Simulation summary

With r2SCAN, we obtain for ScHf (space group P-6m2) a G of 51 GPa and a Young's modulus of 127 GPa.